| crystal | space group | case | theory | formation energy [eV] |
|---|---|---|---|---|
| Sc7Ga3N2 | Cmmm | neutral Ga vacancy (next to 2 Ga and 10 Sc), 24-atom cell, from the pure elements | r²SCAN | 2.97 |